Computed values

Formula & Symmetry & Case & Method & Result \\
\hline
L10 PtZn & P4/mmm, #123 & palladium atom occupying a platinum lattice site (Pd$_{\mathrm{Pt}}$), Pd doping level: 25% & DFT-PBEsol & DOS near E$_{F}$ (about ±0.4 eV) 0.203 states/eV per atom \\
Mn$_{2}$RuPtP$_{2}$ & Pmn2$_{1}$, #31 & cobalt atom occupying a manganese lattice site (Co$_{\mathrm{Mn}}$) (3-fold site), Co doping level: 25% & DFT-r2SCAN & DOS near E$_{F}$ (about ±0.4 eV) 0.344 states/eV per atom; spin polarisation in the vicinity of the Fermi level -16.98 %; total spin moment m$_{s}$ of the cell 10.78 μ_B; largest local magnetic moment (spin contribution) 3.393 μ_B \\